Computed values

Calculations on the precursor complex in the gas-phase ligand metathesis of TaBr5 with SiH2I2 giving TaBr4I and SiH2BrI (S = 0) with ωB97X-D3(BJ) yield a d(Si–Br) for the bond formed by the reaction of 3.36 angstrom and a Mayer bond index of the Si-Br bond that the reaction creates of 0.06.